rev-vdW-DF2//r2SCAN+rVV10 gives the removal of one surface atom as Al(g) on Al(111) slab, initially bare, with S surface coverage of 4.8 atoms per square nanometre (cell area 0.83 nm²) (remark: not checked against measurements; an upper bound) a removal energy (at the easiest site found, with any ligands taken from the surface) of 3.74 eV.

HSE06//r2SCAN+rVV10 gives the removal of one surface atom as SiHCl2(g) on Si(110):H with one H on every top-layer Si atom, after uptake of 3.2 HCl per nm² (cell area 1.25 nm²) (remark: not checked against measurements; a rebuilt layer, which a real surface needn't reach; an upper bound) a removal energy (at the easiest site found, with any ligands taken from the surface) of 2.48 eV.

HSE06//r2SCAN+rVV10 predicts that the removal of one surface atom as SiF(g) on Si<sub>0.5</sub>Ge<sub>0.5</sub>(100)-(2×1) with one H on each dimer atom, after exchanging 3.3 H per nm² for F (cell area 1.23 nm²) (remark: not checked against measurements; an upper bound; one random arrangement of the alloy) has a removal energy (at the easiest site found, with any ligands taken from the surface) of 5.52 eV.